DFT results

Calculations on a Hf–Ti defect pair (Hf_Al–Ti_Al) in wurtzite AlN (space group P63mc) (charge 0, spin 1, about C1 symmetry, nucleus: N with 2 Al at 1.82 to 1.85 Å, 1 Hf at 2.02 Å and 1 Ti at 2.02 Å, 2.02 Å from the atom with the most spin) with r2SCAN on HSE06 geometries yield a net spin on the atom (in its Voronoi cell) of 0.080 electrons. With RPBE//rev-vdW-DF2, we obtain for TaBr* decomposition into Ta* and Br* on the Si-terminated (10-12) surface of TaSi2 precovered with 3.9 Cl atoms per nm² (simulation cell of 1.53 nm² in the surface plane) (remark: the layer rearranges into a higher form than its reference, and a lower one may exist; only an estimate, as no saddle converged) an activation barrier from the adsorbed reactant of 2.28 eV. With r2SCAN+rVV10, we obtain for a short-circuited Ir(111)/Hf0.5Zr0.5O2(111)/Ir(111) capacitor with the film in the ferroelectric Pca2_1 phase (6 cation planes thick, ordered alloy, fcc Ir strained to fit the film, abrupt single-domain model, polarization counted from cubic fluorite, with 1/2 O added and 1/2 H added for each outermost cation at its top interface, polarized toward the top interface, at the interface that the polarization points toward) (remark: not checked against measurements; the film reconstructed here) an areal density of contacts from the film's Hf to the electrode's Ir of 13.3 per nm², a shortest length of contacts from the film's Hf to the electrode's Ir of 3.23 Å, a mean length of contacts from the film's Hf to the electrode's Ir of 3.57 Å, an areal density of contacts from the film's Zr to the electrode's Ir of 11.0 per nm², a shortest length of contacts from the film's Zr to the electrode's Ir of 3.45 Å and a mean length of contacts from the film's Zr to the electrode's Ir of 3.59 Å. With DFT (LDA), we obtain for a vdW heterojunction of 1L MgCl2 on 1L PtSe2 with antiparallel AbC-BaC stacking order (atomic planes listed from the bottom, A/B/C for anions, layers strained to share one in-plane unit cell) (remark: not checked against measurements) a valence band maximum relative to the vacuum above of -5.633 eV and a conduction band minimum relative to the vacuum above of -4.295 eV. Calculations on the removal of one surface atom as H2O(g) on (010) surface of α-MoO3 with 5.4 HCl per nm² adsorbed on the clean surface (lateral cell area of 1.29 nm²) with HSE06//r2SCAN+rVV10 (remark: not checked against measurements; a rebuilt layer, which a real surface needn't reach; an upper bound; the slab may be too thin) yield a removal energy (at the easiest site found, with any ligands taken from the surface) of 3.61 eV. Calculations on a single Nb adatom at an A step (with a square microfacet) of Ir(111) with r2SCAN+rVV10 (remark: this method missed its lab check on barriers) yield a hopping barrier on the upper terrace of 0.511 eV, a hopping barrier along the step's foot of 0.950 eV, a barrier for descending the step by a hop, from its upper edge of 1.092 eV, a Ehrlich-Schwoebel barrier by a hop (descent saddle less terrace saddle) of 0.643 eV, a barrier for descending the step by exchange, from its upper edge of 0.647 eV and a Ehrlich-Schwoebel barrier by exchange (descent saddle less terrace saddle) of 0.199 eV. With ωB97X-D3(BJ), we obtain for the gas-phase protolysis ScCp2Cl + N2H4 → Sc(NH2NH)Cp2 + HCl a Sc-Cl distance (reacting bond in the first reactant) of 2.37 Å, a Sc-Cl Mayer bond order (reacting bond in the first reactant) of 1.00, a Hirshfeld charge on the Sc in the first reactant of 0.44 e, a H-N distance (reacting bond in the second reactant) of 1.02 Å and a H-N Mayer bond order (reacting bond in the second reactant) of 0.99. With r2SCAN with a full core hole, we obtain for an O atom (neighbours In at 2.06 Å (which has 5 O), Ga at 2.06 Å (5 O), Ga at 2.07 Å (5 O), In at 2.23 Å (6 O)) in a-In-Ga-O (cation ratio In:Ga = 1:2) (non-defective cell, melt-quench realization 5, spectrum broadened by 1 eV, photon energies calibrated using the experimental ZnO peak) (remark: such values missed their lab check; a learned potential made the glass) an onset of the O K-edge absorption (where the cross-section reaches 0.25 Mb) of 532.01 eV, a centroid of the O K-edge absorption (over 528 to 548 eV) of 538.60 eV, a peak energy of the O K-edge absorption (1st of 3 peaks) of 533.6 eV, a peak energy of the O K-edge absorption (2nd of 3 peaks) of 539.3 eV and a peak energy of the O K-edge absorption (3rd of 3 peaks) of 541.2 eV.